Computed values

According to r²SCAN+rVV10, averaged at 300 K, CaI2 [P-3m1] has an average effective mass of holes of 0.90 mₑ. According to r²SCAN+rVV10, averaged at 300 K, Ca3Al2As4 [C2/c] has an average effective mass of holes of 0.34 mₑ. At the r²SCAN+rVV10, averaged at 300 K level, Al2GeS4 [P-3m1] shows an average effective mass of holes of 1.39 mₑ. According to a calculation of effective masses (r²SCAN on HSE06+D3's structure, without spin-orbit coupling), TlAlSe2 [I4/mcm] has an average effective mass of holes of 0.51 mₑ, an electron DOS mass of 0.30 mₑ, a minimum directional electron effective mass of 0.18 mₑ, a largest principal value of the conduction-band effective mass tensor of 0.40 mₑ, a CB to CB+1 separation ΔE at the CBM k-point of 3.14 eV and a hole density-of-states effective mass of 1.26 mₑ. At the r²SCAN, averaged at 300 K level, Li7BiO6 [R3] shows an average effective mass of holes of 6.38 mₑ. At the a calculation of effective masses (r²SCAN on HSE06's structure, without spin-orbit coupling) level, ordered Sn0.5Ge0.5O2 [Cmmm] shows an average effective mass of holes of 1.50 mₑ, an electron DOS mass of 0.23 mₑ, a minimum directional electron effective mass of 0.21 mₑ, a largest principal value of the conduction-band effective mass tensor of 0.27 mₑ, a CB to CB+1 separation ΔE at the CBM k-point of 4.69 eV and a hole density-of-states effective mass of 1.45 mₑ. According to r²SCAN, averaged at 300 K, ZrICl [C2/m] has an average effective mass of holes of 1.32 mₑ. According to r²SCAN, averaged at 300 K, Ac2Th2O6Te [I4/mmm] has an average effective mass of holes of 0.68 mₑ.